Calculated properties

Task: estimate the CCSD(T)//ωB97X-D3(BJ) result for the bimolecular oxidative-addition reaction between RhH(CO)₃(g) and N₂H₄(g) producing RhH(NH₂)₂(CO)₃(g) (remark: the same calculation in ωB97M-V missed its lab check on transition metals' reaction enthalpies).
Answer: ΔH of reaction at 298 K -21.8 kJ mol⁻¹

Q: What does rev-vdW-DF2 give for SiH₃SiH₂SiH₂ adsorbed on a silicon-terminated Mo₃Si(110) slab precovered with 14.8 fluorine atoms per nm² (surface cell area 1.35 nm²) (remark: this method missed its lab check on clean surfaces; the surface itself rearranges; the layer rearranges into a lower form than its reference; the layer has a lower arrangement that the search missed; may include a further rebuilding of the surface)?
A: The reaction energy of formation from gaseous SiH₄ and gaseous H₂ is -0.37 eV.

Q: What does HSE06 on r²SCAN geometries give for a Zn atom (bonded to 4 O; 3.95 Å from the defect) at interstitial H (charge +1; as a hydroxyl; nearest metals Zn at 2.5 Å, Zn at 2.6 Å, Zn at 2.6 Å, In at 2.6 Å and In at 2.8 Å) in amorphous In-Zn oxide (In:Zn = 1:1) (remark: such values missed their lab check; a learned potential made the glass; the sign means little, as η is near 1)?
A: The ⁶⁷Zn quadrupole coupling constant (C_Q) is -23.7 MHz.

Task: estimate the ωB97M-V//r²SCAN+rVV10 result for the reaction AsH2C(CH3)3(g) + CH3* → AsHC(CH3)3* + CH4(g) (exchange with a surface group; the molecule's H atom bonds to the surface group's C atom, and the rest of the molecule stays on the surface) at a surface In atom on otherwise uncovered (110) surface of InP (H* on an P next to the site, 1.47 nm² cell) (remark: not checked against measurements).
Answer: surface reaction barrier from the adsorbed reactant, E_act 1.31 eV, apparent barrier referenced to separated reactants 0.16 eV and reverse reaction barrier relative to the adsorbed product state 1.57 eV

Q: What does r²SCAN+rVV10 give for zinc blende Zn₀.₆₇Mg₀.₃₃O doped with Ga on 8.33% of cation sites, charge-compensated by cation vacancies on 4.17% of cation sites (unstressed, disorder represented by a single Zn₂₆Mg₁₆Ga₄O₄₈ quasirandom cell)?
A: The volume/cation is 23.37 Å³.

Q: What does ωB97M-V/SMD//B3LYP-D4 give for the reaction of the F⁻ anion with Si(GeH₃)(OH)₂–GeH₃ (model compound for SiGe) that cleaves the Si–Ge linkage in water (associative attack at 1 molar etchant, with 4 more water molecules included explicitly) (remark: this method missed its lab check; the change with temperature is unreliable; ωB97M-V's barriers for Ge and SiGe are far above those from measured etch rates)?
A: The Gibbs free energy of activation ΔG‡ at 80 °C for the greatest climb from the reactants or any previously reached minimum is 41.1 kJ mol⁻¹ and the log₁₀(k_TST/s⁻¹) per bond (80 °C, [etchant] = 1 M) is 6.8.

Task: estimate the HSE06 at r²SCAN's lattice result for S on O's site in wurtzite ZnO (space group P63mc) (charge 0, C3v symmetry, local vibrational mode: the 2nd highest of 2, mainly a stretch of Zn-S, in a phonon gap) (remark: its lab check passed, but had no case like this).
Answer: ν_harm 356 cm^-1

Q: What does DFT-r2SCAN give for an In atom (bonded to 5 O; 3.13 Å from the defect) at an O vacancy holding one H (charge -1; as H on metal; the missing O was bonded to 1 In and 3 Zn; nearest metals Zn at 1.9 Å, Zn at 2.0 Å, Zn at 2.1 Å, In at 2.2 Å and Zn at 3.1 Å) in amorphous In-Zn oxide (In:Zn = 1:3) (remark: such values missed their lab check, which had only other elements; a learned potential made the glass; it may ionize in a larger cell; metals trap two of the electrons, and in HSE06 such forms are almost never as stable as charge +1)?
A: The ¹¹⁵In NQCC (C_Q) is 248 MHz and the EFG tensor asymmetry is 0.84.

Task: estimate the TASK result for titanium on the aluminum site with added hydrogen near the interface of a-Al₂O₃ on a-InGaZnO₄ (depth in a-Al₂O₃ = 1.3 Å, relative to interface 1) (remark: one site in one model; one charge is only metastable; the passivant doesn't stay bonded at the defect; its depth differs with its charge; the same calculation in HSE06 missed its lab check).
Answer: +1/0 trap level above the valence band edge of amorphous InGaZnO₄ 2.94 eV

Q: What does TASK give for N on O's site near the interface of amorphous SiO2 on amorphous InGaZnO4 (6.5 Å into the amorphous InGaZnO4 from interface 1, at a site bonded to 1 Ga + 1 In + 1 Zn) (remark: one site in one model; the glass itself may hold the carrier; includes a wider rearrangement of the stack; a lower state of another sort isn't counted; not converged with the cell's size; an unsure charge correction; the same calculation in HSE06 missed its lab check)?
A: The +5/+4 trap level above the valence band edge of amorphous InGaZnO₄ is 0.99 eV.

Q: What does PBEsol + non-self-consistent spin-orbit coupling on rescaled r²SCAN geometries give for a free-standing 1.31 nm thick (110) film of Ru2Al3 (space group I4/mmm) (6 atomic layers, 300 K, current along [1-1-1]) (remark: not checked against measurements)?
A: The width-normalised ballistic conductance for a chemical potential shift of -0.2 eV is 5.52 G₀/nm, the width-normalised ballistic conductance for a chemical potential shift of -0.1 eV is 5.43 G₀/nm, the width-normalised ballistic conductance for a chemical potential shift of +0.1 eV is 6.09 G₀/nm and the width-normalised ballistic conductance for a chemical potential shift of +0.2 eV is 5.17 G₀/nm.

Q: What does PBEsol ΔSCF on r²SCAN+rVV10 geometries give for a C atom (bonded to H, 2 C and Zr; one of 5 alike) of intact adsorbed ZrCp(NMe2)3 on dried a-SiO₂ with strained, exposed Si atoms and 1.4 free OH groups per nm² (at a coverage of 0.69/nm²) (remark: its lab check passed, but had no case like this; one small patch, and a learned potential made the glass; the surface is metastable, as it has a lower form; partly dissociated, with a bond stretched by over 18%; at best metastable, as a reacted form is lower)?
A: The binding energy Eb of the carbon 1s level with respect to the vacuum level of the surface without adsorbates (calibrated to one measured line) is 291.19 eV.

Task: estimate the r²SCAN+rVV10 on rev-vdW-DF2 geometries result for an ordered monolayer of the phosphonic acid C10H6F17O3P (R-PO(OH)2 → RPO3H* + H*, R = 1H,1H,2H,2H-perfluorodecyl, H* on a surface anion) on uncoated MgO(100) substrate (remark: this kind of calculation missed its lab check; at one density or more, protons moved, so the layer isn't quite the equation's product; at one density or more, the molecules pull a cation off the surface, and may etch it).
Answer: surface density that minimises the energy per adsorbed molecule (2.84, 3.25 and 3.79 compared) 3.79 molecules/nm²

Q: What does DD-RSH-CAM give for a tin-on-aluminum substitution in Al₃InP₄ (space group P4̄3m, #215) (ordered phase of the alloy) (remark: this method missed its lab check)?
A: The ε(0/+) − Ev is 2.36 eV and the Ec − ε(0/+) is 0.19 eV.

Task: estimate the r²SCAN ΔSCF on r²SCAN+rVV10 geometries result for a surface Al atom (bonded to 4 O; 1.9 Å below the adsorbate-free surface's top heavy atom) beside the adsorbed product of the step SiCl3* → SiCl2* + Cl* (earlier: Si2Cl6 dissociates at its bond to SiCl3; SiCl3 = trichlorosilyl) on pristine α-Al₂O₃(0001) (at a coverage of 0.73/nm²) (remark: its lab check passed, but had no case like this; its calibration, in a metal, may not carry over; the product may have lower forms).
Answer: binding energy Eb of the aluminum 2p3/2 level with respect to the vacuum level of the surface without adsorbates (calibrated to one measured line) 79.83 eV

Q: What does PBEsol on HSE06 geometries give for the fluorine-strontium pair (F_O–Sr_Hf) in polar orthorhombic HfO₂ (space group Pca2₁, #29) (charge 0, spin 1/2, on the O site with 3 Hf at a mean 2.10 Å, about C1 symmetry, nucleus: O with 3 Hf at 2.03 to 2.14 Å, 4.54 Å from the atom with the most spin) (remark: this charge is never the stable one; the electron may be partly the host's own)?
A: The isotropic hyperfine interaction with the oxygen-17 nucleus is -1.91 MHz, the axial component of the ¹⁷O hyperfine tensor, (A∥ − A_iso)/2 is -4.82 MHz, the eQV_zz/h at the ¹⁷O nucleus is 1.15 MHz and the Voronoi spin population of the atom is 0.030 electrons.